DFT results

- aluminum nitride, nearest-neighbor Si_Al–Zr_Al pair, charge +1, spin 1/2, about C1 symmetry, nucleus: Zr with 5 N at 2.03 to 2.73 Å, part of the defect and with the most spin: HSE06 hybrid DFT (remark: hardly checked against measurements for such a metal; the orbital term is left out, and may be large; the isotropic part lacks core polarization) ⁹¹Zr dipolar hyperfine term T (A∥ = a_iso + 2T) 18.0 MHz
- aqueous cleavage of the Si-H bond of Si(OSiH3)(SiH3)2-H (a cluster model of silicon's native oxide) by acid hydrolysis with H3O⁺, 3 further explicit waters, etchant at 1 mol/L, direct path with no adduct: ωB97M-V/C-PCM//B3LYP-D4 (remark: this method missed its lab check; a structure keeps a stray imaginary mode; probably too high, as the hydronium must stay beside the bond) Gibbs energy of activation Δ‡G from separated reactants (silicon–oxygen bond formation, silicon–hydrogen bond cleavage and 3 hydrogen transfers, T = 25 °C) 133.4 kJ mol⁻¹
- a Si dangling bond (backed by two O and one Si) with added S near the interface of SiO2 on Si(110), 1.4 Å into the amorphous SiO2 from interface 1: HSE06 hybrid DFT (remark: one site in one model; the passivant also bonds to other atoms) integrated spin density in charge state 0 1 μ_B, shortest interatomic distance from the S atom to a bonded neighbour, Si, charge state 0 2.133 Å, IAO atomic charge of S for the defect in charge state 0 -0.37 e, Hirshfeld spin moment of the Si atom carrying the most spin, charge state 0 0.32 μ_B
- hafnium dioxide [Pca21], point defect Co_i: DD-RSH-CAM (remark: a lower state may be missing; less sure for a partly filled d or f shell; this method missed its lab check) (−/2−) level relative to the valence band maximum 6.44 eV, (−/2−) level's depth below the conduction band minimum 0.68 eV
- GaN with Si3N4 films on its polar faces, N atom (bonded to 4 Ga at 1.91 to 2.00 Å; 2.3 Å from the defect's centre; 6.0 Å into the GaN from the interface at the N face (000-1) of GaN) at interstitial H (charge -1; 4.7 Å into the GaN from the interface at the N face (000-1) of GaN) in a stack: PBEsol ΔSCF on HSE06 geometries (remark: atoms' shifts narrowly missed their lab check; one small model of the interface) XPS binding-energy shift of N 1s from the same atom's defect-free value -0.57 eV, initial-state component of the N 1s CLS vs. the same atom in the defect-free cell -0.53 eV, final-state (screening) contribution to the N 1s binding energy shift relative to the same atom in the defect-free structure -0.04 eV
- nickel monosilicide [Pnma], defect complex of As_Si with off-centre N_Ni, MnP type structure, 96-site supercell: RPBE on rescaled r²SCAN geometries (remark: not checked against measurements; may include binding to the vacancy beside N; the interaction reaches far, so further shells and periodic images may matter; only an order of magnitude, with no vibrational entropy) log10 of the equilibrium association constant K = [XY]/([X][Y]) in dilute solution at 100 °C (pair and free-solute concentrations per host atom) 4.0, log10 of the equilibrium association constant K = [XY]/([X][Y]) in dilute solution at 400 °C (pair and free-solute concentrations per host atom) 2.6
- tantalum disilicide [P6222], point defect Be_Ta, rich limits set by the pure elements or spontaneous vacancies, ignoring other compounds: optB86b-vdW on r²SCAN geometries (remark: not checked against measurements) heat of solution of bulk beryllium at the Ta-rich limit 3.33 eV, heat of solution of bulk beryllium at the Si-rich limit 1.97 eV
- gallium(III) nitride, nearest-neighbor Fe_Ga–N_i pair, charge +1, spin 5/2, about C1 symmetry, nucleus: Ga with 4 N at 1.93 to 1.96 Å, 3.17 Å from the atom with the most spin: r²SCAN on HSE06 geometries (remark: a state with opposed spins is lower; not HSE06's ground state; the isotropic part lacks core polarization; in a test radical the isotropic part was over 25% off the all-electron value) Fermi contact term for ⁶⁹Ga 7.01 MHz, ⁶⁹Ga anisotropic hyperfine parameter b (A∥ = a + 2b) 1.00 MHz
- molybdenum [Im-3m], F_Mo–N_i pair (with F off-center), 108-site supercell, 2.76 Å apart, sharing 2 host neighbours, F beside 5 Mo, N beside 4 Mo: r2SCAN meta-GGA relaxation volume difference ΔΩ_rel (pair minus sum of isolated defects) 0.9 Å^3, largest displacement among the host lattice atoms 0.37 Å, F Bader charge -0.80 e, nearest F–Mo separation 2.17 Å, off-centre shift of fluorine relative to its lattice site 1.13 Å, N Bader charge -1.49 e
- α-quartz silicon dioxide, nearest-neighbor Ga_Si–Cu_i pair, in its lowest form at each charge: r2SCAN meta-GGA (remark: not checked against measurements) relaxation volume of the defect with charge +1, electron chemical potential at the VBM 14.4 Å^3, charge-state +1 relaxation volume, Fermi level pinned to the conduction band edge 29.3 Å^3
- β-Si3N4(0001) termination carrying 6.0 OH + 6.0 NH per nm², surface O atom (bonded to Si, and to Zn of the adsorbate; accepting an H bond from N; level with the adsorbate-free surface's top heavy atom) beside the adsorbed product of the step O-H* + ZnEt2 → O-ZnEt* + C2H6, coverage 0.67 per nm²: PBEsol ΔSCF on r²SCAN+rVV10 geometries (remark: its lab check passed, but had no case like this; the surface is metastable, as it has a lower form; the product may have lower forms) E_B(O 1s) (adsorbate-free surface E_vac = 0, calibrated to one experimental line) 536.50 eV
- cubic yttrium(III) oxide, nearest-neighbor F_O–H_i pair, charge 0, C1 symmetry, local vibrational mode: the 2nd highest of 3: RPBE at r²SCAN's lattice harmonic vibrational frequency (80-site supercell, single k-point) 1106 cm-1
- A-lanthanum(III) oxide, point defect Y_La, charge +1, spin 1/2, about C1 symmetry, nucleus: O with 1 Y at 2.26 Å and 3 La at 2.38 to 2.49 Å, 3.01 Å from the atom with the most spin: PBEsol on HSE06 geometries isotropic ¹⁷O HFCC -3.12 MHz, anisotropic ¹⁷O hyperfine coupling constant b (A∥ = a + 2b) -9.52 MHz, C_Q(¹⁷O) -1.39 MHz, ∫(ρ↑ − ρ↓) dV over the atom's Voronoi cell 0.062 electrons
- an intermediate of the gas-phase ligand exchange WO(CH3)2F2 + Al(CH3)3 → WO(CH3)3F + Al(CH3)2F, singlet, with both the old and the new bonds: ωB97X-D3(BJ) (ωB97X-V for some structures) relative entropy at 298 K and 1 bar (vs. separated reactants) -196.5 J/(mol K)
- an O vacancy with added S near the interface of amorphous HfO2 on amorphous In2O3, 5.4 Å into the amorphous HfO2 from interface 1: HISS (remark: one site in one model; one charge is only metastable; the defect moves or rebonds away from this site; includes a wider rearrangement of the stack; an unsure charge correction; its depth differs with its charge; the same calculation in HSE06 missed its lab check) ε(+4/+3) − E_VBM, a-In2O3 3.53 eV
- Mg,Mo-codoped polar orthorhombic ZrO2 (Pca2₁) with 6.25% Mg and 6.25% Mo on the cation sites, stress-free, one quasi-random Zr28Mg2Mo2O64 cell: r²SCAN+rVV10 mean static dielectric constant at fixed strain 27.1, static dielectric tensor component ε_11 at fixed strain, with 1 along the long axis a 22.0, static dielectric constant along b at fixed strain 28.5, static k value along the polar c axis at fixed strain 30.8
- reaction SiH3N(CH3)2* → SiH2N(CH3)2* + H* on Si-terminated CoSi2(111) precovered with 1.3 iPr-amd per nm², 1.49 nm² cell, iPr-amd: N,N'-diisopropylacetamidinate: optB88-vdW//rev-vdW-DF2 (remark: the same calculation in rev-vdW-DF2 missed its lab check on clean surfaces' barriers; it may split as it lands) barrier height from the adsorbed reactant to the transition state 0.61 eV
- amorphous Ga-Zn oxide (Ga:Zn = 5:1), O atom (bonded to 3 Ga; 3.45 Å from the defect) at an O vacancy holding one H (charge +1; as H on metal; the missing O was bonded to 3 Ga; nearest metals Ga at 1.9 Å, Ga at 2.0 Å, Ga at 2.3 Å, Ga at 3.4 Å and Ga at 3.4 Å): HSE06 on r²SCAN geometries (remark: such values missed their lab check; a learned potential made the glass) ¹⁷O quadrupolar coupling constant C_Q 5.41 MHz
- short-circuited TiN(111)/Al0.67Sc0.33N(0001)/TiN(111) capacitor with a wurtzite film and Ti-terminated electrodes, 8 cation planes thick, ordered alloy with zigzag chains of the rarer cation, rock-salt TiN strained to fit the film, abrupt single-domain model, with Ru in place of the metal of the electrode's first plane at its top interface, polarized toward the top interface: LDA on r²SCAN+rVV10 geometries (remark: not checked against measurements; the electrode is strained by up to 5.6%) out-of-plane electric field E_z inside the film (negative if antiparallel to P) 5.6 MV/cm
- reaction Rh(C2H4)2(acac)* → Rh(C2H4)2* + acac* on Rh(111) precovered with 5.1 C2H5 per nm², 1.57 nm² cell, acac: acetylacetonate: RPBE//rev-vdW-DF2 (remark: DFT didn't follow the whole path) apparent activation energy relative to the gas-phase reactant 4.42 eV
- CH3OH* → CH2OH* + H* on Cp-precovered Ru(10-15) (1.8 Cp/nm²), 1.69 nm² cell: r²SCAN+rVV10//rev-vdW-DF2 (remark: not checked against measurements) surface reaction energy ΔE, each adsorbate in its own cell -0.40 eV
- S_Si–H complex near the Si(001)/Si4O5N2 interface, 2.9 Å into the Si from interface 1: HSE06 hybrid DFT (remark: one site in one model) integrated spin density in charge state 0 1 μ_B, Hirshfeld spin moment of the Si atom carrying the most spin, charge state 0 0.30 μ_B
- H_i defect in amorphous In-Ga-Sn oxide, cation ratio In:Ga:Sn = 1:1:1, mean over sites: HSE06 (relaxed in HSE06) (remark: a learned potential made the glass; not checked against measurements; the RPA puts such levels lower in energy; some of its traps are shallow in r2SCAN, and may ionise in a larger cell) (+/−) level's depth below the conduction band minimum -0.60 eV, E_C − ε(+1/-1) after any downhill hop in each charge state -0.61 eV
- HfZrO4 [Pc], Sc on Hf's site next to Ti on Hf's site, polar orthorhombic phase, Hf and Zr in alternate (001) planes, charge 0, spin 1/2, about C1 symmetry, nucleus: Ti with 7 O at 1.86 to 2.34 Å, part of the defect, 2.16 Å from the atom with the most spin: PBEsol on HSE06 geometries (remark: not checked against measurements; a lower, rearranged state exists) ⁴⁷Ti QCC 32.2 MHz
- alpha-arsenic(III) telluride, point defect Se_Te, on the 4i site with 3 As neighbours at a mean 2.80 Å: r²SCAN+rVV10 with HSE06 band edges (remark: a further charge may be stable; this method missed its lab check) sole stable charge state 0.00 e
- reaction Al(CH3CH(CH2)CH3)2(iPr-amd)* → Al(CH3CH(CH2)CH3)2* + iPr-amd* on Al/Cu-terminated θ-CuAl2(101), iPr-amd: N,N'-diisopropylacetamidinate: r²SCAN+rVV10//rev-vdW-DF2 (remark: the same calculation in rev-vdW-DF2 missed its lab check; the surface itself rearranges) barrier height from the adsorbed reactant to the transition state 0.50 eV, apparent activation energy relative to the gas-phase reactant -0.77 eV
- S_Mo defect 2.4 Å beneath the Si-terminated hexagonal MoSi2(10-11) surface, S relaxes off the site: RPBE on rescaled rev-vdW-DF2 geometries (remark: the same calculation in rev-vdW-DF2 missed its lab check on pure metals; metastable, as a structure with a displaced host atom lies over 1 eV lower) S_Mo defect formation energy with chemical potentials from gas-phase H2S minus H2 for S and the elemental solid for Mo 4.08 eV, E_segr from a like site at 4.6 Å depth to this site (negative if exothermic) -0.31 eV
- adsorbate-free β-Ga2O3(010), Si atom (in H8NSi3; bonded to 3 H and N; Si-N 1.78 Å) of reacted trisilylamine (split into H8NSi3 (on Ga and O) and H (on Ga)), coverage 0.73 per nm²: r²SCAN on r²SCAN+rVV10 geometries (remark: the surface is metastable, as it has a lower form; other products may be lower) ground-state partial charge on Si from Bader analysis 2.71 e, net Bader charge of the core-ionized silicon atom, core-hole charge included 2.01 e, gain in QTAIM electron population of the adsorbate due to the core hole (exaggerates the charge transfer) 0.24
- short-circuited Ru(0001)/ZrO2(111)/Ru(0001) capacitor with a polar Pca2_1 film, 6 cation planes thick, hcp Ru strained to fit the film, abrupt single-domain model, polarization counted from cubic fluorite, with 1/2 O removed and 1/2 F added for each outermost cation at its top interface, polarized away from the top interface: HSE06 band edges on the r²SCAN+rVV10 line-up (remark: this method missed its lab check) E_C − E_F at the interface that the polarisation points away from 1.82 eV, E_C − E_F at the interface that the polarisation points towards 2.28 eV, hole Schottky barrier height with polarization pointing away from the interface 3.69 eV, Φ_p (P pointing toward the interface) 3.23 eV
- non-crystalline In–Ga–Zn oxide with [In]:[Ga]:[Zn] = 3:1:2, O atom (bonded to 1 In, 1 Ga and 1 Zn; 3.88 Å from the defect) at interstitial H (charge -1; as a hydroxyl; nearest metals Ga at 2.3 Å, In at 2.6 Å, In at 2.8 Å, In at 2.8 Å and Ga at 3.0 Å): r2SCAN meta-GGA (remark: such values missed their lab check; a learned potential made the glass; it may ionize in a larger cell; metals trap two of the electrons, and in HSE06 such forms are almost never as stable as charge +1) ¹⁷O quadrupolar coupling constant C_Q 4.78 MHz, asymmetry parameter η of the electric field gradient tensor 0.22
- shorted capacitor of wurtzite Al0.67Sc0.33N (0001) on Al(111) and under Ru(0001), 8 cation planes thick, ordered alloy with zigzag chains of the rarer cation, fcc Al and hcp Ru strained to fit the film, abrupt single-domain model, polarized toward the top interface, planes counted from the interface that the polarization points away from: r²SCAN+rVV10 (remark: not checked against measurements; an electrode reconstructed) local density of states at the Fermi energy in cation plane 7 0.014 per eV per cation, local density of states at the Fermi energy in cation plane 8 0.055 per eV per cation
- mixed SH- and H-terminated Ge(100)-(2×1), one of each on every dimer, SH all on one side of the dimer row, reaction S-H* + WF6 → S-WF5* + HF (first ligand exchange), 1.28 nm² cell: HSE06-D3(BJ)//r²SCAN+rVV10 with a ωB97M-V cluster correction (remark: not checked against measurements) reactant adsorption energy (negative if bound) -0.36 eV, energy change on going from the separated reactants to the separated products 0.30 eV, ΔE_rxn from the separated reactants to the adsorbed products, prior to desorption 0.14 eV, E_des of the gaseous product 0.16 eV